Simulation summary

At the optB88-vdW//rev-vdW-DF2 level, the decomposition of surface-bound CCHCHCHCCHCH2CO to surface-bound CCHCHCHCCCH2CO and hydrogen adatom on Rh(211) (remark: not checked against measurements) shows a reaction energy for separately adsorbed reactants and products of -0.02 eV.